Within HSE06 ΔSCF on r2SCAN+rVV10 geometries, a surface O atom (bonded to H and Si, and to La of the adsorbate; 0.1 Å above the adsorbate-free surface's top heavy atom) beside intact adsorbed La(iPrCp)3 on α-cristobalite SiO2(101) with 4.9 single silanols per nm² (coverage 0.61 per nm²) (remark: its lab check passed, but had no case like this) is found to have a BE(O 1s) relative to E_vac of the surface prior to adsorption (single-line experimental calibration) of 538.63 eV and a XPS chemical shift of O 1s from the substrate component of 0.68 eV. An O atom (bonded to 2 Ga; to 3 Ga without the defect; 1.92 Å from the defect) at interstitial H (charge +1; as a hydroxyl; nearest metals Ga at 2.4 Å, Ga at 2.5 Å, Ga at 2.7 Å, Ga at 3.1 Å and Ga at 3.3 Å) in Ga2O3 in the amorphous phase was studied in HSE06 on r2SCAN geometries (remark: such values missed their lab check; a learned potential made the glass; includes a lasting rearrangement of the glass), where its NQCC C_Q for ¹⁷O equals 5.70 MHz. A Zn atom (neighbours O at 1.90, 1.98 and 1.99 Å; nearest metal Zn at 2.91 Å; 1.93 Å from the defect) with the most spin in its sphere at an O vacancy (charge +1; the missing O was bonded to 1 Ga and 2 Zn; nearest metals Ga at 1.6 Å, Zn at 1.9 Å, Zn at 1.9 Å, Zn at 3.4 Å and Zn at 3.5 Å) in amorphous oxide of Ga and Zn in the atomic ratio 1:1 was studied in LAK on r2SCAN geometries (remark: not checked against measurements; a learned potential made the glass; the isotropic part lacks core polarization; this form is never the stable one in HSE06), where its isotropic ⁶⁷Zn hyperfine coupling constant equals 237 MHz, its ⁶⁷Zn hyperfine principal value (smallest in magnitude) equals 226 MHz, its intermediate-magnitude principal value of the ⁶⁷Zn hyperfine tensor equals 230 MHz and its zinc-67 principal hyperfine parameter A of largest magnitude equals 257 MHz. In-substituted AlN in the layered hexagonal phase, kept flat, with In at 33.3% cation-site occupancy (pinned to the wurtzite polymorph's (0001) surface mesh, biaxial in-plane strain of 0%, cation disorder from a single Al32In16N48 SQS) was studied in DFT-r2SCAN (remark: not checked against measurements), where its lattice parameter a equals 3.247 Å and its unit-cell dimension along the c axis equals 4.980 Å. The reaction MoCl5 → MoCl4* + Cl* at a full inhibitor layer of hexafluoroacetylacetone (enol) (bound by Hhfac → C5HO2F6* + ½ H2; 2.8 per nm²) on bare TiN(100) surface (A = 1.78 nm², P = 10 Pa) was studied in transition-state theory on optB88-vdW//r2SCAN+rVV10 (remark: not checked against measurements; a product has no bond to the surface, and might desorb; an unconfirmed saddle; other bonds change too; with estimated vibrations), where its log10(k_rev/s⁻¹) at 400 °C equals 2.1. Si-O bond breaking by HF(aq) plus H3O⁺(aq) in SiO2 modeled as a Si(OSiH3)2F-OSiH3 cluster (explicit solvation by 3 extra waters, 1 molar etchant in preassociated form, associative channel) was studied in ωB97M-V/SMD//B3LYP-D4 (remark: this method missed its lab check; in ωB97M-V/SMD it lies below a neighboring minimum, so is no barrier from that side), where its free energy of the third transition state (Si-O bond breaking) with respect to the isolated reactants at 25 °C equals 46.1 kJ/mol. Within r2SCAN+rVV10, ZrO2:(Al,F) in the polar Pca2₁ phase, 3.12% cation-site Al and 1.56% anion-site F (relaxed lattice parameters and positions (zero stress), one Zr31AlO63F SQS, no configurational averaging) is found to have a mean Born effective charge on Al atoms of 3.43 e, a mean Born effective charge on Zr atoms of 5.35 e, a mean Born effective charge on O atoms of -2.66 e and a mean Born effective charge on F atoms of -1.48 e. Within r2SCAN-D4/SMD//B3LYP-D4, the formation of H2O and Si(OH)(SiH3)3 from H2O2 and SiH(SiH3)3 in aqueous solution (1 M undissociated species in pure water, implicit solvent only) (remark: checked against only a few measurements) is found to have a ΔrG(25 °C) of -387.7 kJ/mol. The point defect N_{i} in 4H-SiC (using elemental reference phases for the atomic chemical potentials) was studied in r2SCAN with HSE06 band edges (remark: a lower state may be missing; not checked against measurements), where its formation energy for EF in the middle of the band gap equals 3.95 eV and its most stable charge state with the Fermi level at midgap equals 0.00 e. The F_{O}-Al_{Sn} complex in cassiterite (SnO2) (energetically preferred configuration in each charge state) was studied in DD-r2SCAN (remark: not checked against measurements), where its minimum principal component of the elastic dipole tensor for q = 0 (positive = expansive) equals -16.4 eV, its intermediate eigenvalue of the elastic dipole tensor in charge state 0 (positive for lattice expansion) equals -13.6 eV and its largest eigenvalue of the defect force-dipole tensor at charge 0 (positive when the defect expands the lattice) equals -0.8 eV. Within DFT-r2SCAN, an O atom (bonded to 2 In, 1 Ga and 1 Zn; 3.94 Å from the defect) at an O vacancy (charge 0; the missing O was bonded to 2 In and 1 Ga; nearest metals Ga at 1.6 Å, In at 1.9 Å, In at 2.6 Å, Zn at 2.7 Å and Zn at 2.9 Å) in amorphous indium gallium zinc oxide with an atomic ratio of In:Ga:Zn = 2:1:1 (remark: such values missed their lab check; a learned potential made the glass) is found to have a NQCC C_Q for ¹⁷O of 2.95 MHz and an asymmetry parameter of the nuclear quadrupole interaction of 0.41. Within harmonic transition-state theory on RPBE//rev-vdW-DF2, SiHF3(ads) → SiHF2(ads) + F(ads) on Si-terminated C54-phase TiSi2(111) (remark: a lower path, on which other bonds change too, may exist) is found to have a log₁₀(k_−1/s⁻¹), reverse step, per site with θ = 1 for each reacting adsorbate, T = 300 °C of 2.1 and a log10 γ at 300 °C, γ = reaction probability per gas-surface collision of -16.6.